Calculated properties

According to r2SCAN+rVV10, GeV2S7 (space group P1) (remark: the magnetic order is undecided) has a largest atomic magnetic moment of 0.92 μ_B, a saturation magnetic polarisation J_s of 0.04 T and an energy gain of the FM state over the most stable alternative spin configuration of -1 meV per magnetic atom.

At the r²SCAN level, orthorhombic Mn-Ir-Al compound Mn3IrAl (space group P212121) shows a largest atomic magnetic moment of 3.84 μ_B, a saturation magnetic polarisation J_s of 0.00 T, an absolute value of the spin polarization at E_F of 0.00 % and an energy gain of the FM state over the most stable alternative spin configuration of -160 meV per magnetic atom.